According to DFT (r2SCAN), the neutral point defect Ta_Hf in HfTa2Nb2 in R-3m (cell size N_atoms = 35) has a mean outward shift of the defect site's first shell of neighbours of -0.035 Å and a largest shift of a host atom of 0.064 Å.
According to r²SCAN+D3(BJ)+SOC, the neutral point defect V_Pd (4-fold site) in Sr2PtPd3Si4 in C222 (cell size N_atoms = 30) has a density of states within about 0.4 eV of the Fermi level of 0.443 states/eV per atom.
At the DFT-PBEsol level, RuCuAl3(110) in I4mm (film thickness 8.8 Å) shows a surface energy of 1.4 J/m2.
According to hybrid DFT (HSE06), S substituting for O (site 2 of 3) in La2YLuO6 in P21/c (8.33% S) has a theoretical widest gap near the Fermi level of 5.279 eV and a theoretical gap between filled and empty levels of 5.279 eV.
According to DFT (r2SCAN), the point defect Cl_O in K3MoO3F3 in R3 (substitution level 1/12) (remark: doubtful: two programs disagree under PBEsol) has a largest spin moment on one atom of 0.503 μB.
At the DFT (r2SCAN) level, BaSr2Cu in R3m shows a lattice constant a of 4.462 Å and a lattice constant c of 32.69 Å.
According to DFT (r2SCAN), a (010) film of AgInTiS3 (about 8 Å thick (on the ordered crystal's own axes), with Li for the outermost In) has an ionization energy of 4.6 eV.
According to mTASK, a sheet of BiScTe3 in R3m (2 layers) (remark: doubtful) has an ionization energy of 5.3 eV.
According to hybrid DFT (HSE06), Ag2HgSeI2 in Cmc21 has a hole mass (harmonic mean over directions) of 2.321 m_e.
According to GW (G₀W₀@r²SCAN), Na2Li2ZrO4 in C2/m has a theoretical widest gap near the Fermi level of 5.405 eV and a theoretical gap between filled and empty levels of 5.405 eV.
According to DFT (r2SCAN), Y2LuScO6(010) in P21/c (film thickness 10.9 Å) has a surface energy of 1.5 J/m2.
According to DFT (r2SCAN), Ca2Au3Zn6 in P31m has a density of states within about 0.4 eV of the Fermi level of 0.387 states/eV per atom.